Simulation summary

Formula, Space group, Case, Theory, Energy relative to the unstrained cell [meV/atom], "Mean in-plane stress, positive in tension [GPa]"
trigonal Se, "P3₂21, trigonal", (0001) in-plane biaxial strain of +1%, r2SCAN+rVV10, 0.171, 0.202